[r²SCAN] ordered Ge₀.₂₅Si₀.₇₅O₂ (Fmm2) (remark: doubtful): hole effective mass (harmonic mean over directions) = 1.643 mₑ